Task: estimate the DFT (PBEsol) result for lanthanum niobate (P2/c, #13).
Answer: ΔE_f -3.21 eV atom⁻¹